r²SCAN with a full core hole gives an O atom (neighbours Ga at 1.83 Å (which has 4 O), Ga at 1.86 Å (4 O), Zn at 1.99 Å (4 O)) in amorphous In-Ga-Zn oxide (In:Ga:Zn = 1:3:2) (defect-free, quenched sample 8, 1 eV broadening, energy scale calibrated to ZnO's measured peak) (remark: not checked against measurements; a learned potential made the glass) an O K-edge XANES peak height (absolute cross section, peak 1 of 3) of 1.16 Mb, a X-ray absorption cross-section σ at the 2nd of 3 O K-edge peaks of 0.95 Mb and an O K-edge XANES intensity at the top of peak 3 of 3 (as a cross section) of 0.47 Mb.

r²SCAN with half a core hole predicts that an O atom (of a hydroxyl; neighbours Zn at 1.91 Å (which has 4 O), Zn at 1.96 Å (4 O); H at 0.984 Å; 0.98 Å from the defect) at interstitial H (charge +1; as a hydroxyl; nearest metals Zn at 2.3 Å, Zn at 2.4 Å, Ga at 2.5 Å, Zn at 2.8 Å and Zn at 3.0 Å) in gallium zinc oxide (amorphous, 1 Ga per 2 Zn) (1 eV smearing, energy calibration from the experimental ZnO peak position) (remark: not checked against measurements; a learned potential made the glass) has an O K-edge XANES peak height (absolute cross section, peak 1 of 2) of 1.02 Mb and a X-ray absorption cross-section σ at the 2nd of 2 O K-edge peaks of 1.22 Mb.